Simulation summary

| compound | symmetry | functional | result |
|---|---|---|---|
| NiCuAl2 | P4/mmm | HSE06 | elastic-constant Debye temperature T_D 495.5 K |
| tetragonal calcium rhodium aluminum silicide CaRhAl4Si2 | #123 | PBEsol | volume per atom 17.6 A^3/atom |